DFT results

Q: What does HSE06 give for C_Si-B_Si in 3C-SiC in F-43m (lowest-energy structure taken separately for each charge) (remark: the pair may not be bound; not checked against measurements)?
A: The transition level above the valence band top at a hydrostatic volume change of -1.5% (0/-1) is 0.856 eV, the transition level above the valence band top at a hydrostatic volume change of +1.5% (0/-1) is 0.964 eV, the transition level above the valence band top at -2% biaxial strain in the (001) plane in the most favourable orientation (0/-1) is 0.777 eV, the transition level above the valence band top at +2% biaxial strain in the (001) plane in the most favourable orientation (0/-1) is 0.948 eV, the transition level above the valence band top at -1% strain under uniaxial stress along [110] in the most favourable orientation (0/-1) is 0.851 eV and the transition level above the valence band top at +1% strain under uniaxial stress along [110] in the most favourable orientation (0/-1) is 0.965 eV.

Task: estimate the HSE06 result for N_i-Zr_Al in wurtzite AlN in P63mc (lowest-energy structure taken separately for each charge) (remark: not checked against measurements).
Answer: transition level above the valence band top at a hydrostatic volume change of -1.5% (0/-2) 4.362 eV, transition level above the valence band top at a hydrostatic volume change of +1.5% (0/-2) 4.357 eV, transition level above the valence band top at -2% biaxial strain in the (001) plane (0/-2) 4.470 eV, transition level above the valence band top at +2% biaxial strain in the (001) plane (0/-2) 4.198 eV, transition level above the valence band top at -1% strain under uniaxial stress along [100] in the most favourable orientation (0/-2) 4.365 eV and transition level above the valence band top at +1% strain under uniaxial stress along [100] in the most favourable orientation (0/-2) 4.321 eV

Q: What does HSE06 give for Li_i-Fe_Ga in β-Ga2O3 (lowest-energy structure taken separately for each charge) (remark: the pair may not be bound; the supercell may bias an open shell's anisotropy; not checked against measurements)?
A: The transition level above the valence band top at a hydrostatic volume change of -1.5% (+2/+1) is 0.359 eV, the transition level above the valence band top at a hydrostatic volume change of +1.5% (+2/+1) is 0.288 eV, the transition level above the valence band top at -2% biaxial strain in the (001) plane (+2/+1) is 0.425 eV, the transition level above the valence band top at +2% biaxial strain in the (001) plane (+2/+1) is 0.143 eV, the transition level above the valence band top at -1% strain under uniaxial stress along [100] (+2/+1) is 0.365 eV and the transition level above the valence band top at +1% strain under uniaxial stress along [100] (+2/+1) is 0.284 eV.

Task: estimate the HSE06 result for Ga_Si-Ga_Si in quartz (SiO2) in P3221 (lowest-energy structure taken separately for each charge) (remark: the supercell may bias an open shell's anisotropy; not checked against measurements).
Answer: transition level above the valence band top at a hydrostatic volume change of -1.5% (0/-1) 1.449 eV, transition level above the valence band top at a hydrostatic volume change of +1.5% (0/-1) 1.489 eV, transition level above the valence band top at -2% biaxial strain in the (001) plane (0/-1) 1.360 eV, transition level above the valence band top at +2% biaxial strain in the (001) plane (0/-1) 1.567 eV, transition level above the valence band top at -1% strain under uniaxial stress along [100] in the most favourable orientation (0/-1) 1.470 eV and transition level above the valence band top at +1% strain under uniaxial stress along [100] in the most favourable orientation (0/-1) 1.493 eV

Task: estimate the HSE06 result for the point defect Pd_Ge in α-Ge (lowest-energy structure taken separately for each charge) (remark: the spin is unsure).
Answer: transition level above the valence band top at a hydrostatic volume change of -1.5% (+1/0) 0.064 eV, transition level above the valence band top at a hydrostatic volume change of +1.5% (+1/0) 0.082 eV and transition level above the valence band top at +1% strain under uniaxial stress along [110] in the most favourable orientation (+1/0) 0.028 eV

Q: What does HSE06 give for Hf_Al-F_O in α-Al2O3 (lowest-energy structure taken separately for each charge) (remark: the supercell may bias an open shell's anisotropy; its two charges lie on unlike sites or axes; not checked against measurements)?
A: The transition level above the valence band top at a hydrostatic volume change of -1.5% (+1/0) is 6.466 eV, the transition level above the valence band top at a hydrostatic volume change of +1.5% (+1/0) is 6.252 eV, the transition level above the valence band top at +2% biaxial strain in the (001) plane (+1/0) is 5.711 eV, the transition level above the valence band top at -1% strain under uniaxial stress along [100] in the most favourable orientation (+1/0) is 6.457 eV and the transition level above the valence band top at +1% strain under uniaxial stress along [100] in the most favourable orientation (+1/0) is 6.287 eV.

Q: What does HSE06 give for Se_Si-Pt_Si in diamond cubic Si in Fd-3m (lowest-energy structure taken separately for each charge)?
A: The transition level above the valence band top at a hydrostatic volume change of -1.5% (+2/+1) is 0.301 eV, the transition level above the valence band top at a hydrostatic volume change of +1.5% (+2/+1) is 0.306 eV, the transition level above the valence band top at -2% biaxial strain in the (001) plane in the most favourable orientation (+2/+1) is 0.128 eV, the transition level above the valence band top at +2% biaxial strain in the (001) plane in the most favourable orientation (+2/+1) is 0.053 eV, the transition level above the valence band top at -1% strain under uniaxial stress along [110] in the most favourable orientation (+2/+1) is 0.197 eV and the transition level above the valence band top at +1% strain under uniaxial stress along [110] in the most favourable orientation (+2/+1) is 0.280 eV.

Q: What does HSE06 give for Zr_La-F_O in hexagonal La2O3 in P-3m1 (lowest-energy structure taken separately for each charge) (remark: the supercell may bias an open shell's anisotropy; not checked against measurements)?
A: The transition level above the valence band top at a hydrostatic volume change of -1.5% (+2/+1) is 4.650 eV, the transition level above the valence band top at a hydrostatic volume change of +1.5% (+2/+1) is 4.638 eV, the transition level above the valence band top at -2% biaxial strain in the (001) plane (+2/+1) is 4.690 eV, the transition level above the valence band top at -1% strain under uniaxial stress along [100] in the most favourable orientation (+2/+1) is 4.610 eV and the transition level above the valence band top at +1% strain under uniaxial stress along [100] in the most favourable orientation (+2/+1) is 4.615 eV.